With ωB97X-D3(BJ), we obtain for the transition state of the gas-phase reaction MoH2Cp2 + SiF(OH)(OSiH3)2 → MoH(OSiF(OSiH3)2)Cp2 + H2 (singlet path; second reactant: a molecular model of a silanol beside a fluoride; surface modeled: silica) a r_H–H (bond being formed) of 0.79 Å and a Mayer bond order (MBO) of the H–H bond being formed of 0.77.
Calculations on an ordered monolayer of the amine C18H39N (R-NH2 → RNH2*, R = octadecyl) on bare NiAl(110) (4.33 molecules per nm², 1 per cell) with rev-vdW-DF2 (remark: this kind of calculation missed its lab check) yield a monolayer height, measured from the uncoated surface's highest atom to the molecules' highest atom with H omitted of 19.6 Å.
With r2SCAN on HSE06 geometries, we obtain for the Li-S pair (Li_Ga–S_N) in wurtzite gallium nitride in P6_3mc (charge +1, spin 1, about Cs symmetry, nucleus: Li with 3 N at 1.88 to 2.13 Å, 1 S at 2.29 Å and 1 Ga at 2.69 Å, part of the defect, 2.12 Å from the atom with the most spin) a ⁷Li quadrupolar coupling constant C_Q of 0.28 MHz and a spin density integrated over the atom's Voronoi cell of 0.053 electrons.
Calculations on Re on Mo's site in MoN in Pnma with r²SCAN yield a Bader charge on Re of 1.38 e, a local magnetic moment on Re of 0 Bohr magnetons, a relaxation volume ΔV_rel of -0.3 Å^3, a minimum Re-N distance of 2.14 Å and a minimum Re-Mo distance of 2.65 Å.
With PBEsol ΔSCF on r2SCAN+rVV10 geometries, we obtain for a surface Ru atom (bonded to 9 Ru, and to 2 C of the adsorbate; level with the adsorbate-free surface's top heavy atom) beside intact adsorbed HfCp2Me2 on pristine Ru(0001) (surface coverage 0.99 nm⁻²) (remark: its lab check passed, but had no case like this; partly dissociated, with a bond stretched by over 18%) a BE(Ru 3d5/2) relative to the Fermi edge with single-line experimental calibration of 279.81 eV and a ruthenium 3d5/2 core-electron binding energy shift (ΔCEBE) from the same level in the substrate of -0.18 eV.
With ωB97M-V/SMD//B3LYP-D4, we obtain for the combined attack of HF and H3O⁺ on a Sc(OH)F(H2O)-NHSc(OH)2(H2O) cluster representing ScN with Sc–N bond rupture in aqueous medium (via initial addition of the incoming ligand to the metal, 1 M etchant as a preformed complex, 3 added explicit waters) (remark: this method missed its lab check; the metal has fewer neighbors than in many solids, so may react far more easily than its film; the metal may hold too few waters; ωB97M-V's barriers on metals are below measured ones; forms with a further bridge, which can be much lower, were left out) an overall free-energy barrier ΔG‡ (25 °C, largest climb from the reactants or any earlier minimum) of 58.7 kJ mol⁻¹ and a log10 of the Eyring rate constant per bond (s⁻¹) at 25 °C and 1 M preassociated etchant of 2.5.
Calculations on the reaction BH3 → BH2* + H* (dissociative adsorption) on bare Cu(111) surface (0.88 nm² simulation cell) with transition-state theory on rev-vdW-DF2//r2SCAN+rVV10 (remark: r2SCAN+rVV10 missed its lab check on barriers) yield a log10 k (s⁻¹) for barrier crossing from the adsorbed state, 100 °C of 6.0, a log10 k (s⁻¹) for barrier crossing from the adsorbed state, 200 °C of 7.6, a log10 k (s⁻¹) for barrier crossing from the adsorbed state, 300 °C of 8.6 and a log10 k (s⁻¹) for barrier crossing from the adsorbed state, 400 °C of 9.3.
With r2SCAN+rVV10, we obtain for 4H-SiC(000-1) (top C atoms each bonded to one H) after replacing 6.1 H/nm² with Cl (in-plane supercell area: 0.98 nm2) (remark: on the hexagonally stacked one of this polytype's two terraces) a mean net atomic charge (Bader) of added Cl with 1 C neighbors of -0.27 e and a mean Cl-C bond distance for added Cl coordinated to 1 C of 1.826 Å.
With a mean-field microkinetic model on optB88-vdW//rev-vdW-DF2 (worse than guessing on published processes), we obtain for plasma-free ALD of ZrSi2 on the Si-terminated (021) face of ZrSi2 (axes ordered c < a < b) with alternating ZrF4 and SiH3Cl pulses, ZrF4 first (doses: 10 Pa for 2 s then 100 Pa for 10 s, with 5 s purges) (remark: this model missed its lab check; some by-products' volatility is assumed; no growth of ZrSi2; that may be false, as this functional puts deposition too far uphill) a net Si growth per cycle at 200 °C of 0.00 atoms/nm², a net Zr growth per cycle at 200 °C of 0.00 atoms/nm², a net Si growth per cycle at 300 °C of 0.11 atoms/nm² and a net Zr growth per cycle at 300 °C of 0.054 atoms/nm².
With optB88-vdW//rev-vdW-DF2, we obtain for the reaction Rh(EtCp)(chd)* → Rh(chd)* + (EtCp)* on Rh(211) precovered with 7.9 NH per nm² (1.78 nm² cell, chd: 1,3-cyclohexadiene) (remark: the same calculation in rev-vdW-DF2 missed its lab check on clean surfaces' barriers; only an estimate, as no saddle converged) an activation energy from the adsorbed reactant of 1.49 eV and a transition-state energy referenced to the vapour-phase reactant of 0.30 eV.
With r2SCAN on r2SCAN+rVV10 geometries, we obtain for a C atom (bonded to 3 H and C) of intact adsorbed Si(nPr)Cl3 on hydroxylated anatase TiO2 (001) facet with 4.7 singly coordinated OH groups per nm² (surface coverage 0.78 nm⁻²) (remark: the real surface's full reconstruction is left out) a Bader atomic charge q(C) in the electronic ground state of 0.03 e, a Bader charge of C with the core hole (hole charge included) of -1.08 e and a core-hole-induced increase in the adsorbate's Bader electron count (overestimates CT) of 0.09.
Calculations on Si on Ga's site next to a vacancy of Ga in zinc-blende GaAs in F-43m (charge -1, spin 1/2, about C1 symmetry, nucleus: As with 3 Ga at 2.45 Å, with the most spin) with HSE (remark: the isotropic part lacks core polarization; in a test radical the isotropic part was over 25% off the all-electron value) yield a Fermi contact hyperfine constant of ⁷⁵As of 436 MHz and a ⁷⁵As anisotropic hyperfine constant b (A∥ = a + 2b) of 152 MHz.
With r²SCAN, we obtain for a Ga atom (bonded to 4 O; 2.95 Å from the defect) at an O vacancy holding one H (charge +1; as H on metal; the missing O was bonded to 4 Zn; nearest metals Zn at 1.9 Å, Zn at 2.0 Å, Zn at 2.0 Å, Zn at 2.4 Å and Zn at 3.1 Å) in Ga-Zn-O in the amorphous phase (Ga:Zn at. ratio 1:5) (remark: such values missed their lab check; a learned potential made the glass) a ⁷¹Ga quadrupolar coupling constant C_Q of 12.3 MHz and a quadrupolar asymmetry parameter η_Q of 0.46.
Calculations on HCOOH(ads) → COOH(ads) + H(ads) on Mo(110) at an I precoverage of 5.3 nm⁻² (periodic surface cell of 1.12 square nanometres) with harmonic transition-state theory on rev-vdW-DF2 (remark: this method missed its lab check on clean surfaces' barriers; the barrier may be too high, as the path starts above the reactants' lowest state; the layer rearranges into a higher form than its reference, and a lower one may exist) yield a log10 k_f(200 °C) in s⁻¹ of 10.7, a log10 k_f(300 °C) in s⁻¹ of 11.2, a log10 k_f(400 °C) in s⁻¹ of 11.6 and a log10 of the reverse reaction rate per site in s⁻¹ at unit coverages and 300 °C of 5.0.
Calculations on the reaction Ni(CH2CHCH2)(Cp)* → Ni(CH2CHCH2)* + (Cp)* on Ni/Si-terminated NiSi(010) (axes b < a < c) with RPBE//rev-vdW-DF2 yield a transition-state energy referenced to the vapour-phase reactant of -0.46 eV.
Calculations on Hf0.5Zr0.5O2 in the monoclinic P21/c phase, Y substituting on 3.12% of cation sites and F on 1.56% of anion sites (0 GPa, Zr16Hf15YO63F quasirandom supercell, single configuration) with GGA-PBEsol (remark: not checked against measurements) yield an orientationally averaged ε_∞ of 5.07.
With PBEsol on HSE06 geometries, we obtain for Sb on Ge's site next to a vacancy of Ge in diamond-cubic Ge in Fd-3m (at the measured lattice, charge 0, spin 1/2, about Cs symmetry, nucleus: Ge with 4 Ge at 2.45 to 2.49 Å, 5.98 Å from the atom with the most spin, mean of 2 alike) (remark: another electronic state than HSE06's) a spin density integrated over the atom's Voronoi cell of 0.008 electrons.
With r²SCAN, we obtain for a Ga atom (bonded to 4 O; to 5 O without the defect; 3.98 Å from the defect) at an O vacancy (charge +2; the missing O was bonded to 3 Ga; nearest metals Ga at 2.4 Å, Ga at 2.5 Å, Ga at 2.7 Å, Ga at 3.1 Å and Ga at 3.7 Å) in amorphous Ga2O3 (remark: such values missed their lab check; a learned potential made the glass; includes a lasting rearrangement of the glass) a ⁷¹Ga quadrupolar coupling constant C_Q of 30.4 MHz and a quadrupolar asymmetry parameter η_Q of 0.26.
With r2SCAN-D4/SMD//B3LYP-D4, we obtain for B-O bond breaking by aqueous H3PO4 etchant in a B(OH)2-OSi(OH)3 cluster model of BSG (borosilicate glass) (4 additional explicit water molecules, 1 M etchant, associative pathway, not the lowest path found) (remark: this method missed its lab check) an overall free-energy barrier ΔG‡ (25 °C, largest climb from the reactants or any earlier minimum) of 52.9 kJ mol⁻¹.
Calculations on a Ga atom (neighbours O at 1.79, 1.84 and 1.84 Å; nearest metal Ga at 3.01 Å; 2.02 Å from the defect) with the most spin in its sphere at an O vacancy holding one H (charge 0; as H on metal; the missing O was bonded to 1 In, 1 Ga and 2 Zn; nearest metals Ga at 2.0 Å, In at 2.1 Å, Zn at 2.1 Å, Ga at 2.9 Å and Zn at 3.3 Å) in a-InGaZnO4 model prepared by cooling at 3 K/ps with r²SCAN (remark: not checked against measurements; a learned potential made the glass; this method's Ga and In couplings were 30 to 70% too small in two measured radicals; the isotropic part lacks core polarization; this form is never the stable one in HSE06) yield a ⁶⁹Ga isotropic HFC constant of 1235 MHz, a ⁶⁹Ga hyperfine tensor eigenvalue closest to zero of 1175 MHz, a ⁶⁹Ga hyperfine tensor eigenvalue of second-largest magnitude of 1176 MHz and a ⁶⁹Ga HFC tensor principal value of greatest magnitude of 1354 MHz.
Calculations on a wurtzite Zn0.67Mg0.33O(0001) film sandwiched between Al-terminated CoAl(001) electrodes under short-circuit conditions (8 cation monolayers (ML), ordered zigzag-chain arrangement of the rarer cation, CsCl-type CoAl lattice-matched to the film by strain, one domain) with PBEsol with a finer k-mesh on r2SCAN+rVV10 geometries (remark: the same calculation in r2SCAN+rVV10 missed its lab check; an interface reacted; sensitive to the k-mesh; carriers spilled into the film in r2SCAN+rVV10, so barriers and fields reflect a pinned band edge, not the interface; includes any change in the interface's bonding) yield an n-type SBH difference between polarization states (away from minus toward the electrode) of 0.16 eV.
Calculations on anti-site disordering in cubic cobalt aluminide in Pm-3m (LRO parameter η = 0.75 (η = 1 perfectly ordered, η = 0 random), spins initialized parallel) with GGA-PBEsol (remark: from only two cells) yield a D_calc of 6.19 g/cm³ and a (V − V_perfect)/V_perfect at equal number of lattice sites (uncertainty ≥ 0.5 pp) of 2.8 %.
With r²SCAN, we obtain for Na diffusion by exchange with a vacancy in tetragonal niobium trialuminide in I4/mmm (substituting for Al, as a complex with a vacant Al site) (remark: not checked against measurements) a solute–vacancy binding enthalpy at 0 K (positive when the pair is bound) of -0.09 eV.
With ωB97M-V with measured sublimation enthalpies and rev-vdW-DF2's formation energy of the solid, we obtain for the reaction Sc(Me-amd)Cp2(g) + SiH4(g) → ScSi(s) + 5/2 CpH(g) + 3/2 HCN(g) + 13/4 H2(g) + 1/4 N2(g) (Me-amd: N,N'-dimethylacetamidinate) (remark: this method missed its lab check) a heat of reaction at 298 K (ΔH) of 5.18 eV.
With r²SCAN, we obtain for interstitial Cd in TiSi2 in Fddd (remark: not checked against measurements; it pushes an atom of Si off its site) a dissolution energy of Cd, referenced to bulk Cd of 4.36 eV.
Calculations on gaseous BCl(OtBu) (name: (tert-butoxo)chloroboron) with binary-encounter-Bethe (BEB) theory on G0W0 levels//ωB97X-D3(BJ) (remark: this method missed its lab check) yield a σ_max (total electron-impact ionization) of 18.0 Å².
With LAK on r2SCAN geometries, we obtain for an O atom (neighbours Ga at 1.93 Å (which has 3 O), Zn at 1.94 Å (4 O), Zn at 1.99 Å (4 O), Zn at 2.04 Å (3 O); 2.41 Å from the defect) at an O vacancy holding two H (charge 0; as two H on metals; the missing O was bonded to 1 Ga and 3 Zn; nearest metals Ga at 1.7 Å, Zn at 2.2 Å, Zn at 2.4 Å, Zn at 2.5 Å and Zn at 3.3 Å) in Ga-Zn-O in the amorphous phase (Ga:Zn at. ratio 1:2) (remark: such values missed their lab check; a learned potential made the glass; includes a lasting rearrangement of the glass) a nuclear quadrupole coupling constant C_Q of ¹⁷O of -2.32 MHz and a quadrupolar asymmetry parameter η_Q of 0.34.
With binary-encounter-Bethe (BEB) theory on G0W0 levels//ωB97X-D3(BJ), we obtain for gaseous CH2FCHF2 (name: 1,1,2-trifluoroethane) (remark: this method missed its lab check) a σ_max (total electron-impact ionization) of 7.85 Å².
Calculations on a free-standing wire, 0.48 nm across and running along [0001], of hexagonal niobium disilicide in P6_222 (wire stoichiometry Nb3Si5, 8 atoms in the 1D unit cell) with PBEsol on rescaled r2SCAN geometries (remark: partly reconstructed from the ideal cut) yield an electronic density of states at the Fermi energy, N(E_F) of 0.313 states/(eV atom).
Calculations on the aqueous equilibrium [Ir(H2O)6]³⁺ + C6H4N3⁻ ⇌ [Ir(C6H5N3)(OH)(H2O)4]²⁺ + H2O (ligand, in any protonation state: benzotriazole) with r2SCAN-D4/SMD//B3LYP-D4 with no outer waters (remark: the same calculation in ωB97M-V/SMD missed its lab check; the method's mean absolute error on like measurements is 10.1 log units) yield a log10 of the stability constant at 25 °C of 27.3.
Calculations on the gas-phase ion-pair formation e⁻ + BMe2(CH2SiMe3) → BMe2⁺ + CH2SiMe3⁻ + e⁻ with B2GP-PLYP-D3(BJ)//ωB97X-D3(BJ) (remark: not checked against measurements) yield an E_th (thermochemical, 0 K) of 9.64 eV.
Calculations on diffusion of interstitial Br in cubic trinickel aluminide in Pm-3m (via kick-out of Ni by Br, p(Br2) = 1 bar, assuming the dilute limit and no compound formation) with RPBE + harmonic transition-state theory on rescaled r2SCAN geometries and vibrations (remark: not checked against measurements; run without spin, though r2SCAN would give the crystal moments; the small cell strains the interstitial, raising its energy; the small cell strains the saddle, raising its energy) yield a base-10 logarithm of the permeability in atoms per meter per second at 100 °C of -66.3, a base-10 logarithm of the permeability in atoms per meter per second at 400 °C of -29.1 and a base-10 logarithm of the permeability in atoms per meter per second at 800 °C of -11.8.